Simulation summary

crystal  case  method  remark  φBn at the interface where P points from the electrode into the film [eV]  Φn (P pointing toward the interface) [eV]  φBp at the interface where P points from the electrode into the film [eV]  Schottky barrier for holes ΦBp (P toward the contact) [eV]
tetragonal (P4mm) BaTiO3(001) sandwiched between short-circuited Pt(001) electrodes  17 cation planes thick, ending in TiO2, fcc Pt strained to fit the film, abrupt single-domain model, with Al in place of all the outermost cations at its top interface, polarized toward the top interface, reached by spontaneous reversal from the opposite polarity  TASK on r²SCAN+rVV10 geometries  the same calculation in HSE06 missed its lab check; carriers spilled into the film in r2SCAN+rVV10, so barriers and fields reflect a pinned band edge, not the interface  0.46  -0.15  2.15  2.76
wurtzite Zn0.67Mg0.33O(0001) film sandwiched between Ni-terminated NiAl(001) electrodes under short-circuit conditions  abrupt-interface single-domain slab with 8 cation planes, minority cations forming ordered zigzag chains, film lattice imposed in plane on CsCl-type NiAl  r²SCAN+rVV10  the same calculation in HSE06 missed its lab check; a band edge is near the Fermi level in r2SCAN+rVV10, so carriers may spill into the film  -0.01  0.44  2.15  1.70
shorted capacitor of polar (Pca21) Hf0.5Zr0.5O2 (001) on Ti-ended TiN(111) and under Ta-ended TaN(111)  8 cation planes thick, ordered alloy, rock-salt TiN and rock-salt TaN strained to fit the film, abrupt single-domain model, polarization counted from cubic fluorite, polarized away from the top interface  LDA on r²SCAN+rVV10 geometries  the same calculation in HSE06 missed its lab check; an electrode reconstructed; the film became distorted at an interface  0.79  0.27  3.17  3.69
shorted metal-ferroelectric-metal structure of Pca2_1 Hf0.5Zr0.5O2(001) with O-terminated IrO2(100) as top and bottom electrodes  8 cation planes thick, ordered alloy, rutile IrO2 strained to fit the film, abrupt single-domain model, polarization counted from cubic fluorite, with 1/2 O added and 1/2 H added for each outermost cation at its top interface, polarized toward the top interface  spin-polarized r²SCAN+rVV10 on geometries relaxed without spin  the same calculation in HSE06 missed its lab check; sensitive to spin  3.57  3.76  1.06  0.87